As1 Cd1 Pd5 (space group P4/mmm), Zn substitutional on Pd (12-fold site), 20% Zn doping by revPBE → average DOS within approximately ±0.4 eV of the Fermi level 0.350 states/eV per atom
fluorite-type CoSi2 (space group Fm-3m) by GGA-PBE → average DOS within approximately ±0.4 eV of the Fermi level 0.347 states/eV per atom
Mo1 Si6 W2 (space group Fmmm) by r²SCAN → average DOS within approximately ±0.4 eV of the Fermi level 0.096 states/eV per atom
Co1 Ni2 Si6 (space group P3̄m1), neutral Si antisite on the Ni site, simulation box of 36 atoms by r²SCAN → average DOS within approximately ±0.4 eV of the Fermi level 0.231 states/eV per atom
Cu6 Ni1 Pt1 (space group P4/mmm) by r²SCAN (remark: doubtful: the average over energy may be far from the value at the Fermi level itself, and can even change the other way) → average DOS within approximately ±0.4 eV of the Fermi level 0.562 states/eV per atom
Al1 Ni2 Sb1 (space group Pmn2₁) by r²SCAN → average DOS within approximately ±0.4 eV of the Fermi level 0.323 states/eV per atom
ordered Si₁.₅Ge₀.₅C (space group I4̄m2), N substitutional on C, sublattice concentration 1/10 by r²SCAN → average DOS within approximately ±0.4 eV of the Fermi level 0.163 states/eV per atom
δ-MoN (space group P6₃mc), Sn substitutional on Mo (site 2 of 2), 12.5% Sn doping by GGA-PBEsol → average DOS within approximately ±0.4 eV of the Fermi level 0.488 states/eV per atom